First-principles data

With r2SCAN+rVV10, we obtain for ZnIn2TeS3 (P2/m) an elastic stiffness C44 of 14.5 GPa, an elastic stiffness C55 of 8.8 GPa, an elastic stiffness C66 of 29.3 GPa, an elastic stiffness C15 of 6.0 GPa, an elastic stiffness C25 of -5.6 GPa and an elastic stiffness C35 of -3.0 GPa. With r2SCAN, we obtain for CNTa$_{4}$ (C2/m) an elastic stiffness C46 of 15.2 GPa. Calculations on C$_{9}$H$_{10}$N$_{4}$O$_{2}$ (P$\bar{1}$) with r2SCAN+rVV10 yield an elastic stiffness C44 of 7.3 GPa, an elastic stiffness C55 of 7.1 GPa, an elastic stiffness C66 of 10.1 GPa, an elastic stiffness C14 of -4.3 GPa, an elastic stiffness C15 of -0.7 GPa and an elastic stiffness C16 of 1.8 GPa. With r2SCAN, we obtain for Cu$_{3}$LaO$_{12}$Ru$_{4}$ (Im$\bar{3}$) an elastic stiffness C11 of 396 GPa, an elastic stiffness C12 of 153 GPa and an elastic stiffness C44 of 74.1 GPa. Calculations on GeMn$_{3}$O$_{4}$ (Pmn2$_{1}$) with r2SCAN+U yield an elastic stiffness C44 of 2.3 GPa, an elastic stiffness C55 of 14.1 GPa and an elastic stiffness C66 of 33.6 GPa. With r2SCAN, we obtain for GeMo$_{3}$Nb$_{3}$Sn (R3) an elastic stiffness C15 of 0.1 GPa. With r2SCAN+rVV10, we obtain for Cl$_{4}$GaHg (P$\bar{1}$) an elastic stiffness C24 of -0.2 GPa, an elastic stiffness C25 of -0.4 GPa, an elastic stiffness C26 of -1.4 GPa, an elastic stiffness C34 of -0.8 GPa, an elastic stiffness C35 of 0.8 GPa and an elastic stiffness C36 of -2.2 GPa. Calculations on Sc2NS (R-3m) with r2SCAN yield an elastic stiffness C11 of 284 GPa, an elastic stiffness C12 of 78.7 GPa, an elastic stiffness C13 of 81.5 GPa, an elastic stiffness C33 of 272 GPa, an elastic stiffness C44 of 115 GPa and an elastic stiffness C14 of 13.1 GPa.